reduced-density amorphous InGaZnO4 (ρ = 5.24 g cm⁻³), In atom (bonded to 6 O and 1 H; to 5 O without the defect; 2.39 Å from the defect) at an O vacancy holding one H (charge -1; as H on metal; the missing O was bonded to 2 In and 1 Zn; nearest metals In at 1.6 Å, In at 1.8 Å, Zn at 2.2 Å, Zn at 2.6 Å and In at 3.4 Å); DFT-r2SCAN (remark: not checked against measurements; a learned potential made the glass; metals trap two of the electrons, and in HSE06 such forms are almost never as stable as charge +1; without the cell's charged background, about 0.2 eV higher per unit of positive charge; with the core hole its sign may differ); In 1s binding energy shift without final-state effects, relative to the In average in the defect-free film 0.26 eV; initial-state indium 1s core-electron binding energy minus that of the same atom without the defect 0.11 eV